[r2SCAN+SOC] hexagonal Mo3TaC2N2(11-20) surface (P-6m2), film thickness 7.2 Å: electronic DOS in a window of about ±0.2 eV centered on the Fermi energy = 0.457 states/eV per atom